We ran DFT (r2SCAN) on the Ru(0001)/TiSi(010) junction between hcp Ru and FeB-type TiSi (bottom layer named first, 15:3 surface-cell coincidence, residual strain ≤ 1.6%, close-packed rows at 8° to those of the preceding crystal) (remark: this method missed its lab check; an idealized interface; it has moments that may be an artifact) and found that its W_ad of the Ru/TiSi interface with Ru below is 4.31 J/m^2.